Computed values

At the DD-PBE0 on HSE06 geometries level, a pair made of an oxygen dopant on a nitrogen site and an oxygen dopant on a nitrogen site (O_N–O_N) in h-BN (at the measured lattice, charge +1, spin 1/2, about Cs symmetry, nucleus: N with 3 B at 1.42 to 1.46 Å, 2.89 Å from the atom with the most spin, mean of 2 alike) shows a ¹⁴N Fermi contact hyperfine constant of 0.29 MHz, a ¹⁴N anisotropic hyperfine constant b (A∥ = a + 2b) of -0.13 MHz, a C_Q(¹⁴N) of 0.33 MHz and a site spin magnetisation (Voronoi-cell integration) of 0.003 electrons.